Computed values

MgPdSn [F4̄3m, No. 216] by the RPA on formation and cohesion (on PBEsol's orbitals) -> cohesive energy by the RPA 3.23 eV per atom